Computed values

Formula & Space group & Theory & Remark & Alloy formation enthalpy from the R-3m parent compounds UO2Cl2 and US2Cl2 [meV per atom] \\
\hline
rhombohedral U2S3OCl4 & R3m, no. 160 & rVV10 & doubtful: the cell and its end members may not have kept one structure & 9.595 \\